Calculated properties

crystal & space group & method & calculated E$_{g}$ [eV] \\
\hline
Hf3Se5Te & P3m1 & rVV10 & 0.00 \\
Co3Al & I4/mmm & HSE06 hybrid DFT & 0.00 \\
2H-BaNiO3 & P63/mmc & HSE06 hybrid DFT & 3.25 \\
K-Sr-La-Ca compound K$_{2}$SrLa$_{3}$Ca$_{6}$ & I4mm & r2SCAN meta-GGA & 0.00 \\
Rb$_{3}$KO$_{2}$ (rubidium potassium oxide) & P-4m2 & WC & 1.61 \\
Ag-Cu-In compound AgCu$_{2}$In & Ama2 & HSE06 hybrid DFT & 0.00 \\
YPt$_{5}$Te (yttrium platinum telluride) & P4/mmm & r2SCAN meta-GGA & 0.00 \\
Nb$_{3}$S$_{3}$SeTe$_{2}$ & Cm & r²SCAN+D3(BJ) & 0.00 \\